Computed values

formula & space group & system & theory & computed smallest direct gap [eV] \\
\hline
tetragonal strontium hydride iodide & P4/nmm & two-dimensional structure, 1 ML & rev-vdW-DF2 & 4.530 \\